Simulation summary

formula; symmetry; method; density of states within about 0.2 eV of the Fermi energy [states/eV per atom]
La3Sn7; Cmmm; GGA-PBE; 0.505